{"formula": "otherwise hydrogen-covered silicon (110) face", "case": "band of the Si-H stretch of SiH bonded to three Si (2 modes per cell) at the reacting site after the step SbH3(g) → SbH2* + H* (at two bonded surface atoms (bare Si and bare Si)), A_cell = 1.3 nm²", "xc": "PBEsol", "remark": "the product may have lower forms", "harmonic wavenumber (intensity-weighted mean) [cm-1]": 2066}
{"formula": "amorphous SiO2 with 4.1 OH per nm²", "case": "band of the Hf-Cl stretch of Cl bonded to Hf (one mode per cell) at the reacting site before the step O-H* + (O)2HfCl2* → (O)3HfCl* + HCl (earlier: HfCl4 binds at O-H and loses Cl as HCl, then the grafted group loses Cl as HCl to another O-H), 1.5 nm² cell", "xc": "rev-vdW-DF2", "remark": "such values missed their lab check in r2SCAN+rVV10; one small patch, and a learned potential made the glass; less sure, as it couples to atoms that were held", "harmonic wavenumber [cm-1]": 387}